DFT results

MACE-MPA-0 (machine-learned potential) run on MnCdSSe (R3m) (remark: not the ground state; without LO-TO splitting) finished: ω_max(Γ) = 203 cm⁻¹
PET-OMat-S (machine-learned potential) run on PdPtRb4C4 (P-3m1) (remark: without LO-TO splitting) finished: ω_max(Γ) = 1801 cm⁻¹
MACE-MPA-0 (machine-learned potential) run on ZrGeTe (P4/nmm) (remark: doubtful: it relaxed to a cell whose proportions differ from the given one's by over 8%; without LO-TO splitting) finished: ω_max(Γ) = 203 cm⁻¹
r²SCAN run on rhombohedral perovskite LaGaO3, -1.2% equibiaxial strain in (0001) (remark: without LO-TO splitting) finished: ω_max(Γ) = 743 cm⁻¹
MACE-MPA-0 (machine-learned potential) run on NiPtCs4H4 (P4/mmm) (remark: without LO-TO splitting) finished: ω_max(Γ) = 1878 cm⁻¹
r²SCAN run on Al3PAsSb (P3m1) (remark: without LO-TO splitting) finished: ω_max(Γ) = 433 cm⁻¹
SevenNet-l3i5 (machine-learned potential) run on InCuAg2 (Pmm2) (remark: without LO-TO splitting) finished: ω_max(Γ) = 160 cm⁻¹
PET-MAD-S 1.6 (machine-learned potential) run on LaPb2PS6 (C2/m) (remark: without LO-TO splitting) finished: ω_max(Γ) = 361 cm⁻¹